Calculated properties

According to GFN1-xTB (tight binding), Pb4CdTe5 (I4/mmm) (remark: without LO-TO splitting) has a maximum zone-center phonon frequency (no LO-TO splitting) of 152 cm-1. At the PBEsol level, AgSrBaSb (F-43m) (remark: without LO-TO splitting) shows a maximum zone-center phonon frequency (no LO-TO splitting) of 104 cm-1. At the SevenNet-l3i5 (machine-learned potential) level, MoTa3O8 (I4/mmm) (remark: without LO-TO splitting) shows a maximum zone-center phonon frequency (no LO-TO splitting) of 534 cm-1. At the SevenNet-l3i5 (machine-learned potential) level, PbCdCu2SeS3 (P1) (remark: without LO-TO splitting) shows a maximum zone-center phonon frequency (no LO-TO splitting) of 274 cm-1. At the PET-OMat-S (machine-learned potential) level, IrCo3Nb2 (R-3m) (remark: without LO-TO splitting) shows a maximum zone-center phonon frequency (no LO-TO splitting) of 340 cm-1. According to PET-OMat-S (machine-learned potential), dimanganese nitride (Pnnm) (remark: without LO-TO splitting) has a maximum zone-center phonon frequency (no LO-TO splitting) of 524 cm-1. At the EAM (force field) level, Co2NiPd3 (P3m1) (remark: without LO-TO splitting) shows a maximum zone-center phonon frequency (no LO-TO splitting) of 277 cm-1. According to TPSS, PbKF3 (Pm-3m) (remark: without LO-TO splitting) has a maximum zone-center phonon frequency (no LO-TO splitting) of 192 cm-1. At the r²SCAN+rVV10 level, SnMo2S2Se4 (P3m1) (remark: without LO-TO splitting) shows a maximum zone-center phonon frequency (no LO-TO splitting) of 388 cm-1. At the SevenNet-l3i5 (machine-learned potential) level, PbRuSr2O6 (P4/mmm) (remark: without LO-TO splitting) shows a maximum zone-center phonon frequency (no LO-TO splitting) of 674 cm-1. At the HSE06 level, Al2Cr3MoC2 (P3m1) (remark: without LO-TO splitting) shows a maximum zone-center phonon frequency (no LO-TO splitting) of 733 cm-1. According to LDA, lanthanum monophosphide (Fm-3m) (cell parameters taken from AmP) (remark: without LO-TO splitting) has a maximum zone-center phonon frequency (no LO-TO splitting) of 254 cm-1.